We ran ωB97M-V/C-PCM//B3LYP-D4 on the aqueous cleavage of the Ti-O bond of Ti(OH)3-OSi(OH)3 (a cluster model of a silicate of Ti) by water (3 further explicit waters, in pure water, hydrolysis) (remark: this method missed its lab check; the change with temperature is unreliable; the metal has fewer neighbors than in many solids, so may react far more easily than its film; the metal may hold too few waters; ωB97M-V's barriers on metals are below measured ones; forms with a further bridge, which can be much lower, were left out) and found that its log10 of the per-bond transition state theory rate in s⁻¹ at 80 °C in pure H2O is 7.0 and its log10 of the per-bond transition state theory rate in s⁻¹ at 160 °C in pure H2O is 6.3.
We ran ωB97M-V/C-PCM//B3LYP-D4 on the aqueous cleavage of the Al-O bond of [Al(OH)3-OSi(OH)3]⁻ (a cluster model of a silicate of Al) by HF with H3O⁺ (3 further explicit waters, etchant at 1 mol/L, its parts already together, a path on which the metal first binds the new group) (remark: this method missed its lab check; the change with temperature is unreliable; the metal has fewer neighbors than in many solids, so may react far more easily than its film; the metal may hold too few waters; ωB97M-V's barriers on metals are below measured ones; forms with a further bridge, which can be much lower, were left out) and found that its lg(k/s⁻¹) per bond from Eyring theory at 80 °C and c(preassociated etchant) = 1 mol/L is 6.6.
We ran r2SCAN-D4/SMD//B3LYP-D4 on the aqueous cleavage of the Si-N bond of SiH2(NH2)-NHSiH3 (a cluster model of hydrogen-rich nitride or polysilazane) by F⁻ (3 further explicit waters, etchant at 1 mol/L, associative path) (remark: this method missed its lab check; the change with temperature is unreliable; ωB97M-V's Si-N barriers are far below those from measured etch rates) and found that its log10 of the Eyring rate constant per bond (s⁻¹) at 80 °C and 1 M etchant is 2.4.
We ran ωB97M-V/C-PCM//B3LYP-D4 on the wet-etch step in which HF in water breaks the Nb-O bond of the Nb2O5 cluster model NbO(OH)2-ONbO(OH)2 (3 further explicit waters, etchant at 1 mol/L, a path on which the metal first binds the new group) (remark: this method missed its lab check; the change with temperature is unreliable; a lower path may exist; the metal has fewer neighbors than in many solids, so may react far more easily than its film; the metal may hold too few waters; ωB97M-V's barriers on metals are below measured ones; forms with a further bridge, which can be much lower, were left out) and found that its log10 of the Eyring rate constant per bond (s⁻¹) at 80 °C and 1 M etchant is -0.4.
We ran ωB97M-V/C-PCM//B3LYP-D4 on OH⁻-induced splitting of Ga(OH)2(H2O)-NH2 (GaN model cluster) at its Ga–N bond under aqueous conditions (3 further explicit waters, etchant at 1 mol/L, hydrolysis) (remark: this method missed its lab check; the change with temperature is unreliable; the metal has fewer neighbors than in many solids, so may react far more easily than its film; the metal may hold too few waters; ωB97M-V's barriers on metals are below measured ones) and found that its log10 of the Eyring rate constant per bond (s⁻¹) at 80 °C and 1 M etchant is 12.8.
When the wet-etch step in which aqueous F⁻ breaks the Si-N bond of the SiCN cluster model Si(CH3)(OH)2-NHSiH3 (3 further explicit waters, etchant at 1 mol/L, associative path) is calculated with r2SCAN-D4/SMD//B3LYP-D4 (remark: this method missed its lab check; the change with temperature is unreliable; ωB97M-V's Si-N barriers are far below those from measured etch rates), the log10 of the Eyring rate constant per bond (s⁻¹) at 80 °C and 1 M etchant is 1.5.
When peracetic acid oxidation of the Si-H bond of SiH2F-H in water (3 further explicit waters, etchant at 1 mol/L, multistep oxidation) is calculated with LC-ωPBE-D3(BJ)/SMD//B3LYP-D4 (remark: this method missed its lab check; the change with temperature is unreliable), the log10 of the Eyring rate constant per bond (s⁻¹) at 80 °C and 1 M etchant is -3.6.
When HF2⁻-induced splitting of SiH3-GeH3 (SiGe model cluster) at its Si–Ge bond under aqueous conditions (3 further explicit waters, etchant at 1 mol/L, associative path) is calculated with ωB97M-V/C-PCM//B3LYP-D4 (remark: this method missed its lab check; the change with temperature is unreliable; ωB97M-V's barriers for Ge and SiGe are far above those from measured etch rates), the log10 of the Eyring rate constant per bond (s⁻¹) at 80 °C and 1 M etchant is -0.5.